Relaxed structures from a DFT study of the etch step (*O)SiF3 + HCl(g) → *OH + SiClF3(g) (HCl breaking the last Si-O back bond; once the site has reacted with 2 HF) on amorphous SiO2 with 4.1 F per nm²

They can include metastable forms, forms that only their symmetry keeps from distorting, and reference structures, such as a clean host or a free molecule. Many lattices were held, and may come from another functional. Learned potentials proposed many of the starting structures, and made any amorphous part.

A slab (1 Cl, 8 F, 9 H, 54 O and 29 Si atoms), relaxed in r2SCAN+rVV10 with the first 34 atoms held:
101
Lattice="12.0481 0 0 -0.1842 12.0409 0 0 0 25" pbc="T T F"
H 6.495 8.504 6
H 1.397 2.37 6.221
H 5.891 4.253 6.189
H 11.44 11.547 6.235
O 0.269 11.591 6.618
O 0.771 2.226 6.933
O 8.161 3.645 7.092
H 10.633 4.226 7.212
Si 6.606 3.958 7.436
Si 6.571 8.685 7.449
Si 0.771 0.764 7.654
O 7.192 10.182 7.744
H 2.94 4.14 7.884
Si 9.444 3.98 8.027
O 5.941 2.668 8.148
O 7.549 7.546 8.092
O 5.076 8.57 8.086
O 2.237 0.405 8.21
O 6.488 5.182 8.481
O 9.145 0.083 8.704
O 11.695 0.874 8.784
O 9.067 5.368 8.81
O 3.884 10.753 8.875
O 9.703 2.679 8.951
Si 7.654 6.183 8.968
Si 7.948 10.878 9.001
Si 3.326 0.06 9.347
Si 10.2 1.178 9.301
Si 4.285 9.267 9.312
O 8.806 9.659 9.647
O 2.968 8.441 9.835
O 6.863 11.426 10.101
O 5.329 9.28 10.562
O 2.308 11.819 10.685
Si 2.942 4.276 9.351
O 2.982 5.872 9.501
Si 5.335 2.517 9.636
O 4.483 1.146 9.657
O 4.307 3.699 10.008
O 1.702 3.593 10.174
O 7.348 6.481 10.525
O 6.586 2.671 10.649
Si 2.872 7.027 10.597
O 10.257 1.041 10.904
Si 9.272 9.53 11.199
O 1.456 6.8 11.355
O 10.825 9.891 11.381
O 4.167 7.05 11.583
Si 1.265 3.261 11.715
Si 7.154 11.545 11.71
O 11.702 3.089 11.772
O 9.01 8.05 11.774
O 9.037 3.155 11.862
Si 4.999 8.415 11.932
Si 10.368 2.211 12.026
Si 7.531 2.556 11.953
Si 7.698 7.124 11.959
Si 2.039 0.282 12.143
O 8.394 10.581 12.055
O 7.748 0.984 12.175
O 2.007 1.906 12.226
O 0.34 11.805 12.303
O 6.438 7.982 12.527
O 1.678 4.529 12.661
Si 11.642 10.425 12.664
O 5.966 11.171 12.748
Si 1.225 6.084 12.794
O 4.041 9.256 12.92
O 8.054 5.968 13.021
O 0.623 9.246 13.058
O 6.791 3.262 13.208
O 11.737 6.14 13.347
O 2.758 11.597 13.268
O 10.405 1.499 13.469
F 4.541 1.989 13.487
F 4.552 4.528 13.49
O 2.024 7.06 13.839
Si 5.361 3.257 13.92
O 10.657 10.861 13.884
Si 3.436 10.314 13.992
Si 1.294 8.453 14.313
Si 6.081 11.266 14.387
Si 10.663 0.309 14.515
Si 8.577 5.679 14.506
F 9.176 4.226 14.586
O 6.702 0.669 14.945
Si 11.334 6.584 14.871
O 2.374 9.486 14.921
F 7.142 10.188 14.857
O 4.622 10.863 14.937
O 9.73 6.718 14.958
H 7.649 0.756 15.173
F 11.996 0.631 15.299
O 0.057 7.965 15.263
O 9.388 0.329 15.518
F 5.491 3.303 15.48
F 7.368 5.756 15.501
F 11.803 5.458 15.866
H 9.164 11.719 16.225
H 6.744 2.519 16.945
Cl 7.672 2.411 17.824

A slab (1 Cl, 8 F, 9 H, 54 O and 29 Si atoms), relaxed in r2SCAN+rVV10 with the first 34 atoms held:
101
Lattice="12.0481 0 0 -0.1842 12.0409 0 0 0 25" pbc="T T F"
H 6.495 8.504 6
H 1.397 2.37 6.221
H 5.891 4.253 6.189
H 11.44 11.547 6.235
O 0.269 11.591 6.618
O 0.771 2.226 6.933
O 8.161 3.645 7.092
H 10.633 4.226 7.212
Si 6.606 3.958 7.436
Si 6.571 8.685 7.449
Si 0.771 0.764 7.654
O 7.192 10.182 7.744
H 2.94 4.14 7.884
Si 9.444 3.98 8.027
O 5.941 2.668 8.148
O 7.549 7.546 8.092
O 5.076 8.57 8.086
O 2.237 0.405 8.21
O 6.488 5.182 8.481
O 9.145 0.083 8.704
O 11.695 0.874 8.784
O 9.067 5.368 8.81
O 3.884 10.753 8.875
O 9.703 2.679 8.951
Si 7.654 6.183 8.968
Si 7.948 10.878 9.001
Si 3.326 0.06 9.347
Si 10.2 1.178 9.301
Si 4.285 9.267 9.312
O 8.806 9.659 9.647
O 2.968 8.441 9.835
O 6.863 11.426 10.101
O 5.329 9.28 10.562
O 2.308 11.819 10.685
Si 2.938 4.271 9.349
O 2.967 5.868 9.503
Si 5.337 2.52 9.642
O 4.481 1.147 9.657
O 4.302 3.699 10.002
O 1.695 3.582 10.167
O 7.358 6.474 10.53
Si 2.869 7.026 10.596
O 6.585 2.676 10.653
O 10.26 1.031 10.904
Si 9.281 9.539 11.196
O 1.454 6.804 11.358
O 10.839 9.887 11.375
O 4.167 7.047 11.579
Si 1.262 3.25 11.707
Si 7.162 11.553 11.709
O 11.704 3.063 11.783
O 9.013 8.06 11.77
O 9.043 3.149 11.891
Si 4.995 8.415 11.927
Si 10.36 2.194 12.032
Si 7.511 2.568 11.972
Si 7.696 7.141 11.953
Si 2.052 0.281 12.147
O 8.412 10.594 12.052
O 7.757 0.989 12.163
O 2.023 1.907 12.229
O 0.354 11.798 12.316
O 6.438 7.999 12.518
O 1.67 4.524 12.648
Si 11.661 10.409 12.658
Si 1.228 6.08 12.792
O 5.982 11.162 12.751
O 4.034 9.254 12.912
O 8.051 6.029 13.068
O 0.637 9.227 13.055
O 6.727 3.275 13.187
O 2.776 11.601 13.271
O 11.742 6.137 13.36
O 10.395 1.484 13.484
F 4.287 4.611 13.761
O 2.039 7.047 13.838
O 10.677 10.836 13.885
F 4.298 2.041 13.979
H 7.231 3.38 14.003
Si 3.451 10.314 13.991
Si 1.317 8.443 14.312
Si 6.11 11.224 14.39
Si 10.691 0.286 14.511
Si 8.407 5.988 14.625
Si 4.158 3.401 14.745
F 7.147 10.102 14.827
Si 11.347 6.588 14.879
O 2.387 9.486 14.919
O 4.643 10.84 14.939
O 6.771 0.587 14.995
F 8.579 4.464 15.02
O 9.754 6.786 14.981
H 7.723 0.66 15.196
F 12.03 0.633 15.274
O 0.093 7.953 15.278
F 2.714 3.434 15.361
F 7.242 6.568 15.494
O 9.445 0.258 15.559
F 11.766 5.445 15.878
H 9.153 11.487 16.065
Cl 5.497 3.56 16.225

A slab (1 Cl, 8 F, 9 H, 54 O and 29 Si atoms), relaxed in r2SCAN+rVV10 with the first 34 atoms held:
101
Lattice="12.0481 0 0 -0.1842 12.0409 0 0 0 25" pbc="T T F"
H 6.495 8.504 6
H 1.397 2.37 6.221
H 5.891 4.253 6.189
H 11.44 11.547 6.235
O 0.269 11.591 6.618
O 0.771 2.226 6.933
O 8.161 3.645 7.092
H 10.633 4.226 7.212
Si 6.606 3.958 7.436
Si 6.571 8.685 7.449
Si 0.771 0.764 7.654
O 7.192 10.182 7.744
H 2.94 4.14 7.884
Si 9.444 3.98 8.027
O 5.941 2.668 8.148
O 7.549 7.546 8.092
O 5.076 8.57 8.086
O 2.237 0.405 8.21
O 6.488 5.182 8.481
O 9.145 0.083 8.704
O 11.695 0.874 8.784
O 9.067 5.368 8.81
O 3.884 10.753 8.875
O 9.703 2.679 8.951
Si 7.654 6.183 8.968
Si 7.948 10.878 9.001
Si 3.326 0.06 9.347
Si 10.2 1.178 9.301
Si 4.285 9.267 9.312
O 8.806 9.659 9.647
O 2.968 8.441 9.835
O 6.863 11.426 10.101
O 5.329 9.28 10.562
O 2.308 11.819 10.685
Si 2.946 4.269 9.35
O 2.963 5.867 9.49
Si 5.339 2.518 9.639
O 4.48 1.149 9.657
O 4.318 3.708 10.006
O 1.715 3.571 10.174
O 7.343 6.48 10.524
O 6.598 2.66 10.642
Si 2.867 7.021 10.588
O 10.268 1.036 10.904
Si 9.255 9.53 11.204
O 1.46 6.789 11.361
O 10.807 9.889 11.388
O 4.174 7.037 11.556
Si 1.271 3.245 11.714
Si 7.146 11.561 11.71
O 11.705 3.098 11.773
O 9 8.049 11.777
O 9.055 3.15 11.857
Si 4.996 8.4 11.922
Si 10.38 2.204 12.03
Si 7.541 2.569 11.952
Si 7.693 7.118 11.96
Si 2.044 0.261 12.15
O 8.362 10.568 12.065
O 7.754 0.994 12.183
O 1.972 1.877 12.232
O 0.359 11.757 12.32
O 6.434 7.977 12.53
O 1.714 4.509 12.657
Si 11.636 10.394 12.673
O 5.935 11.22 12.742
Si 1.245 6.06 12.796
O 4.023 9.234 12.9
O 8.062 5.964 13.017
O 0.595 9.195 13.065
F 4.37 2.496 13.162
O 6.818 3.339 13.174
O 2.79 11.593 13.271
F 4.833 4.977 13.392
O 11.76 6.095 13.363
O 10.427 1.482 13.47
Si 5.355 3.55 13.782
O 2.04 7.038 13.841
O 10.66 10.848 13.894
Si 3.426 10.277 13.985
Si 1.288 8.417 14.316
Si 5.963 11.448 14.36
Si 10.703 0.3 14.528
F 9.224 4.209 14.546
Si 8.598 5.651 14.49
O 6.297 0.957 14.714
Si 11.346 6.541 14.883
O 2.357 9.468 14.912
O 4.625 10.774 14.944
O 9.743 6.696 14.951
F 7.203 10.644 14.97
F -0.007 0.671 15.274
F 5.335 3.471 15.342
O 0.072 7.916 15.283
F 7.395 5.706 15.494
H 8.704 11.552 15.541
O 9.52 0.24 15.637
H 6.586 1.289 15.585
F 11.79 5.411 15.886
H 8.69 1.425 16.61
Cl 7.766 2.135 17.214

A slab (1 Cl, 8 F, 9 H, 54 O and 29 Si atoms), relaxed in r2SCAN+rVV10 with the first 34 atoms held:
101
Lattice="12.0481 0 0 -0.1842 12.0409 0 0 0 25" pbc="T T F"
H 6.495 8.504 6
H 1.397 2.37 6.221
H 5.891 4.253 6.189
H 11.44 11.547 6.235
O 0.269 11.591 6.618
O 0.771 2.226 6.933
O 8.161 3.645 7.092
H 10.633 4.226 7.212
Si 6.606 3.958 7.436
Si 6.571 8.685 7.449
Si 0.771 0.764 7.654
O 7.192 10.182 7.744
H 2.94 4.14 7.884
Si 9.444 3.98 8.027
O 5.941 2.668 8.148
O 7.549 7.546 8.092
O 5.076 8.57 8.086
O 2.237 0.405 8.21
O 6.488 5.182 8.481
O 9.145 0.083 8.704
O 11.695 0.874 8.784
O 9.067 5.368 8.81
O 3.884 10.753 8.875
O 9.703 2.679 8.951
Si 7.654 6.183 8.968
Si 7.948 10.878 9.001
Si 3.326 0.06 9.347
Si 10.2 1.178 9.301
Si 4.285 9.267 9.312
O 8.806 9.659 9.647
O 2.968 8.441 9.835
O 6.863 11.426 10.101
O 5.329 9.28 10.562
O 2.308 11.819 10.685
Si 2.946 4.273 9.351
O 2.972 5.869 9.5
Si 5.339 2.517 9.638
O 4.482 1.148 9.657
O 4.314 3.703 10.008
O 1.71 3.582 10.173
O 7.347 6.48 10.524
O 6.595 2.659 10.646
Si 2.867 7.025 10.596
O 10.254 1.044 10.905
Si 9.272 9.531 11.2
O 1.454 6.8 11.359
O 10.822 9.897 11.392
O 4.167 7.043 11.576
Si 1.273 3.256 11.715
Si 7.152 11.541 11.709
O 11.707 3.089 11.768
O 9.008 8.05 11.772
O 9.031 3.148 11.883
Si 4.996 8.409 11.928
Si 10.371 2.212 12.028
Si 7.521 2.549 11.965
Si 7.696 7.124 11.957
Si 2.046 0.278 12.147
O 8.393 10.58 12.056
O 7.739 0.976 12.193
O 2.017 1.903 12.23
O 0.349 11.799 12.317
O 6.435 7.981 12.523
O 1.692 4.526 12.658
Si 11.637 10.427 12.679
O 5.961 11.153 12.739
Si 1.232 6.079 12.798
O 4.032 9.245 12.916
O 8.05 5.971 13.022
O 0.607 9.239 13.075
O 6.762 3.243 13.207
O 2.772 11.595 13.269
O 11.746 6.123 13.36
O 10.429 1.502 13.47
F 4.52 2.034 13.752
F 4.624 4.566 13.789
O 2.029 7.059 13.839
O 10.654 10.874 13.899
Si 3.433 10.302 13.992
Si 5.438 3.262 14.1
Si 1.292 8.444 14.32
Si 6.091 11.186 14.376
Si 10.665 0.321 14.532
Si 8.533 5.742 14.531
F 9.045 4.262 14.691
F 7.127 10.07 14.798
Si 11.331 6.575 14.878
O 9.731 6.742 14.946
O 2.37 9.483 14.923
O 4.628 10.826 14.941
O 6.746 0.559 14.992
H 7.719 0.673 15.079
F 11.984 0.636 15.341
O 0.068 7.946 15.279
O 9.374 0.381 15.508
F 7.319 5.943 15.502
F 5.783 3.266 15.623
F 11.763 5.443 15.883
H 9.121 11.9 16.319
H 6.875 0.258 17.088
Cl 7.353 11.741 18.046

A slab (1 Cl, 8 F, 9 H, 54 O and 29 Si atoms), relaxed in r2SCAN+rVV10 with the first 34 atoms held:
101
Lattice="12.0481 0 0 -0.1842 12.0409 0 0 0 25" pbc="T T F"
H 6.495 8.504 6
H 1.397 2.37 6.221
H 5.891 4.253 6.189
H 11.44 11.547 6.235
O 0.269 11.591 6.618
O 0.771 2.226 6.933
O 8.161 3.645 7.092
H 10.633 4.226 7.212
Si 6.606 3.958 7.436
Si 6.571 8.685 7.449
Si 0.771 0.764 7.654
O 7.192 10.182 7.744
H 2.94 4.14 7.884
Si 9.444 3.98 8.027
O 5.941 2.668 8.148
O 7.549 7.546 8.092
O 5.076 8.57 8.086
O 2.237 0.405 8.21
O 6.488 5.182 8.481
O 9.145 0.083 8.704
O 11.695 0.874 8.784
O 9.067 5.368 8.81
O 3.884 10.753 8.875
O 9.703 2.679 8.951
Si 7.654 6.183 8.968
Si 7.948 10.878 9.001
Si 3.326 0.06 9.347
Si 10.2 1.178 9.301
Si 4.285 9.267 9.312
O 8.806 9.659 9.647
O 2.968 8.441 9.835
O 6.863 11.426 10.101
O 5.329 9.28 10.562
O 2.308 11.819 10.685
Si 2.937 4.274 9.351
O 2.977 5.871 9.502
Si 5.334 2.518 9.637
O 4.484 1.145 9.656
O 4.302 3.697 10.007
O 1.696 3.592 10.173
O 7.345 6.485 10.523
Si 2.87 7.027 10.598
O 6.583 2.675 10.652
O 10.256 1.038 10.904
Si 9.275 9.53 11.197
O 1.457 6.799 11.359
O 10.831 9.884 11.372
O 4.167 7.05 11.582
Si 1.26 3.258 11.715
Si 7.156 11.545 11.711
O 11.698 3.082 11.781
O 9.008 8.052 11.775
O 9.037 3.151 11.864
Si 4.998 8.416 11.932
Si 10.364 2.202 12.034
Si 7.528 2.558 11.956
Si 7.696 7.127 11.956
Si 2.039 0.282 12.142
O 8.401 10.583 12.055
O 7.743 0.986 12.174
O 2.005 1.904 12.223
O 0.343 11.8 12.301
O 6.438 7.985 12.528
O 1.678 4.525 12.661
Si 11.653 10.414 12.654
Si 1.228 6.08 12.797
O 5.976 11.169 12.759
O 4.04 9.258 12.918
O 8.049 5.968 13.014
O 0.638 9.236 13.043
O 6.791 3.266 13.212
O 2.761 11.601 13.268
F 4.582 4.588 13.447
O 11.74 6.136 13.353
O 10.395 1.482 13.473
F 4.506 2.052 13.498
O 2.028 7.054 13.843
Si 5.356 3.306 13.912
O 10.67 10.835 13.878
Si 3.433 10.314 13.99
Si 1.298 8.45 14.308
Si 6.062 11.307 14.395
Si 10.615 0.275 14.513
F 9.224 4.233 14.536
Si 8.594 5.672 14.489
O 6.631 0.731 14.929
Si 11.333 6.589 14.872
O 9.729 6.729 14.945
O 2.373 9.486 14.918
F 7.147 10.265 14.913
O 4.616 10.86 14.939
H 7.558 0.861 15.205
O 0.057 7.972 15.256
F 11.9 0.64 15.354
O 9.308 0.191 15.467
F 5.471 3.388 15.472
F 7.39 5.719 15.494
H 8.879 11.347 15.762
F 11.79 5.471 15.881
H 6.957 3.194 16.916
Cl 8.077 2.802 17.4

A slab (1 Cl, 8 F, 9 H, 54 O and 29 Si atoms), relaxed in r2SCAN+rVV10 with the first 34 atoms held:
101
Lattice="12.0481 0 0 -0.1842 12.0409 0 0 0 25" pbc="T T F"
H 6.495 8.504 6
H 1.397 2.37 6.221
H 5.891 4.253 6.189
H 11.44 11.547 6.235
O 0.269 11.591 6.618
O 0.771 2.226 6.933
O 8.161 3.645 7.092
H 10.633 4.226 7.212
Si 6.606 3.958 7.436
Si 6.571 8.685 7.449
Si 0.771 0.764 7.654
O 7.192 10.182 7.744
H 2.94 4.14 7.884
Si 9.444 3.98 8.027
O 5.941 2.668 8.148
O 7.549 7.546 8.092
O 5.076 8.57 8.086
O 2.237 0.405 8.21
O 6.488 5.182 8.481
O 9.145 0.083 8.704
O 11.695 0.874 8.784
O 9.067 5.368 8.81
O 3.884 10.753 8.875
O 9.703 2.679 8.951
Si 7.654 6.183 8.968
Si 7.948 10.878 9.001
Si 3.326 0.06 9.347
Si 10.2 1.178 9.301
Si 4.285 9.267 9.312
O 8.806 9.659 9.647
O 2.968 8.441 9.835
O 6.863 11.426 10.101
O 5.329 9.28 10.562
O 2.308 11.819 10.685
Si 2.942 4.272 9.352
O 2.975 5.869 9.498
Si 5.336 2.517 9.636
O 4.483 1.146 9.656
O 4.31 3.7 10.008
O 1.704 3.584 10.173
O 7.35 6.48 10.525
O 6.596 2.661 10.636
Si 2.87 7.025 10.595
O 10.256 1.043 10.905
Si 9.273 9.532 11.2
O 1.457 6.798 11.357
O 10.826 9.894 11.386
O 4.17 7.044 11.575
Si 1.271 3.255 11.716
Si 7.157 11.548 11.709
O 11.706 3.085 11.778
O 9.008 8.053 11.774
O 9.035 3.156 11.868
Si 4.996 8.41 11.928
Si 10.366 2.213 12.028
Si 7.525 2.559 11.952
Si 7.696 7.126 11.959
Si 2.047 0.277 12.148
O 8.398 10.585 12.054
O 7.742 0.986 12.185
O 2.015 1.901 12.227
O 0.35 11.797 12.319
O 6.437 7.986 12.525
O 1.692 4.524 12.657
Si 11.642 10.42 12.674
Si 1.235 6.078 12.796
O 5.972 11.17 12.751
O 4.035 9.25 12.912
O 8.048 5.976 13.029
O 0.612 9.234 13.07
O 6.768 3.267 13.186
O 2.777 11.598 13.268
O 11.749 6.123 13.356
O 10.397 1.504 13.474
F 4.617 4.639 13.591
F 4.493 2.106 13.69
O 2.034 7.056 13.836
O 10.653 10.862 13.889
Si 5.401 3.348 14.008
Si 3.437 10.304 13.991
Si 1.298 8.442 14.319
Si 6.082 11.241 14.386
Si 10.642 0.309 14.517
Si 8.541 5.74 14.534
F 9.062 4.262 14.679
F 7.168 10.185 14.849
Si 11.339 6.573 14.876
O 9.739 6.741 14.945
O 2.374 9.482 14.92
O 4.632 10.825 14.939
O 6.673 0.644 14.985
H 7.628 0.762 15.164
F 11.949 0.644 15.333
O 0.074 7.944 15.276
O 9.346 0.305 15.502
F 5.691 3.428 15.539
F 7.338 5.938 15.516
F 11.774 5.438 15.876
H 9.067 11.592 16.093
H 5.506 1.075 16.635
Cl 4.744 1.054 17.673

A slab (5 F, 9 H, 54 O and 28 Si atoms), relaxed in r2SCAN+rVV10 with the first 34 atoms held:
96
Lattice="12.0481 0 0 -0.1842 12.0409 0 0 0 25" pbc="T T F"
H 6.495 8.504 6
H 1.397 2.37 6.221
H 5.891 4.253 6.189
H 11.44 11.547 6.235
O 0.269 11.591 6.618
O 0.771 2.226 6.933
O 8.161 3.645 7.092
H 10.633 4.226 7.212
Si 6.606 3.958 7.436
Si 6.571 8.685 7.449
Si 0.771 0.764 7.654
O 7.192 10.182 7.744
H 2.94 4.14 7.884
Si 9.444 3.98 8.027
O 5.941 2.668 8.148
O 7.549 7.546 8.092
O 5.076 8.57 8.086
O 2.237 0.405 8.21
O 6.488 5.182 8.481
O 9.145 0.083 8.704
O 11.695 0.874 8.784
O 9.067 5.368 8.81
O 3.884 10.753 8.875
O 9.703 2.679 8.951
Si 7.654 6.183 8.968
Si 7.948 10.878 9.001
Si 3.326 0.06 9.347
Si 10.2 1.178 9.301
Si 4.285 9.267 9.312
O 8.806 9.659 9.647
O 2.968 8.441 9.835
O 6.863 11.426 10.101
O 5.329 9.28 10.562
O 2.308 11.819 10.685
Si 2.941 4.274 9.352
O 2.982 5.87 9.507
Si 5.339 2.519 9.638
O 4.486 1.146 9.659
O 4.309 3.7 10.008
O 1.702 3.593 10.177
O 7.333 6.473 10.524
O 6.598 2.685 10.642
Si 2.863 7.029 10.597
O 10.262 1.051 10.904
Si 9.264 9.515 11.204
O 1.444 6.806 11.349
O 10.805 9.903 11.402
O 4.155 7.053 11.594
Si 1.27 3.264 11.722
Si 7.15 11.528 11.708
O 11.708 3.089 11.787
O 9.009 8.023 11.766
O 9.026 3.152 11.879
Si 4.99 8.422 11.934
Si 10.367 2.207 12.045
Si 7.524 2.527 11.957
Si 7.684 7.119 11.956
Si 2.036 0.288 12.142
O 8.35 10.525 12.067
O 7.779 0.959 12.153
O 2.038 1.916 12.229
O 0.341 11.816 12.297
O 6.43 7.985 12.524
O 1.698 4.542 12.657
Si 11.614 10.457 12.688
O 5.944 11.204 12.744
Si 1.222 6.094 12.792
O 4.042 9.269 12.923
O 7.985 5.947 13.029
O 0.602 9.272 13.07
O 6.703 3.009 13.281
H 6.256 3.861 13.292
O 2.776 11.622 13.267
O 11.739 6.131 13.354
O 10.403 1.503 13.481
O 2.02 7.082 13.826
O 10.633 10.902 13.894
Si 3.432 10.327 13.995
Si 1.282 8.471 14.31
Si 6.078 11.266 14.381
H 6.613 1.475 14.518
Si 8.537 5.733 14.525
Si 10.655 0.339 14.584
F 9.082 4.264 14.651
O 6.822 0.629 14.947
Si 11.319 6.598 14.867
O 9.716 6.761 14.907
O 2.371 9.498 14.917
F 7.119 10.193 14.867
O 4.619 10.874 14.942
F 0 0.654 15.263
O 0.059 7.964 15.264
H 8.603 0.497 15.506
F 7.34 5.892 15.524
O 9.537 0.342 15.718
F 11.735 5.472 15.885
